Simulation summary

We ran HSE06 on SbSe2Tl (Amm2, #38) and found that its theoretical band gap is 0.48 eV. Measurements on SbSe2Tl (monoclinic, P21) find a band gap of 0.82 eV (single crystal).
We ran r2SCAN on Ag3BiCl6 (C2/m, #12) and found that its theoretical least direct gap is 1.29 eV.
When B2SiV2 (P63/mmc, #194) (no spin) is calculated with r2SCAN, the volume is 10.3 Å³/atom.
We ran r²SCAN+rVV10, quasi-harmonic to first order on Sr4Zn2Sn3N8 (P-3m1) and found that its mean linear thermal expansion at 300 K by r2SCAN is 9.8 10⁻⁶/K, its mean linear thermal expansion from 300 to 1000 K by r2SCAN is 11.0 10⁻⁶/K and its mean Grüneisen parameter at 300 K by r2SCAN is 1.64.
We ran r2SCAN on LaNb2O6V (P1, #1) and found that its volume is 13.1 Å³/atom.
When KMn2O4 (P21/m) is calculated with PBE, the density is 3.89 g/cm³, the energy above competing phases is -13 meV/atom, the cohesive energy is 4.79 eV/atom and the states at Fermi level is 0.52 per eV per atom.
When Be2NF (Pmmn) is calculated with r²SCAN+rVV10, the volume is 7.5 Å³/atom.
When SrBiO2I (Cmcm) is calculated with r²SCAN+rVV10, the net magnetic moment is 0.00 μB/atom.
When Li2O4ScTm (R-3m, #166) is calculated with r2SCAN (remark: 4f moments left out), the net magnetic moment is 0.00 μB/atom.
We ran r²SCAN+rVV10 on argentic fluoride (C2/m, #12) and found that its net magnetic moment is 0.00 μB/atom.
We ran r2SCAN on Ni2SbSc2 (P4/mbm, #127) and found that its formation energy is -0.63 eV/atom.
We ran r2SCAN on NaLiMnS2 (P3m1) and found that its volume is 18.9 Å³/atom.
When CaZn2P2 (P-3m1) is calculated with HSEsol, the formation energy is -0.81 eV/atom.
When CrHSSe (I41md, #109) is calculated with PBE, the volume is 17.8 Å³/atom.
When AsIrLaO (P4/nmm, #129) is calculated with r2SCAN, the formation energy is -2.05 eV/atom.
We ran r2SCAN on Mn5O6 (C2, #5) and found that its formation energy is -1.90 eV/atom.
We ran PBE on copper(II) aluminate spinel and found that its theoretical band gap is 0.00 eV.
We ran r2SCAN on GeHf2O2 (P-3m1, #164) and found that its net magnetic moment is 0.00 μB/atom.
We ran r²SCAN+U on LiNiFeO3 (C2/m) and found that its net magnetic moment is 0.00 μB/atom.
When Ba2O6ReTi (Fm-3m, #225) is calculated with r2SCAN, the volume is 13.0 Å³/atom.
We ran PBE on ClMnO3 (Cmc21, #36) and found that its theoretical band gap is 2.10 eV.
We ran r2SCAN on Ba2PBr (R-3m) and found that its net magnetic moment is 0.00 μB/atom.
When Fe7N2Rh (Fm-3m, #225) is calculated with r2SCAN, the net magnetic moment is 2.01 μB/atom.
We ran r2SCAN on O4PbRbV (P63, #173) and found that its shear modulus is 6.5 GPa and its Young's modulus is 18 GPa.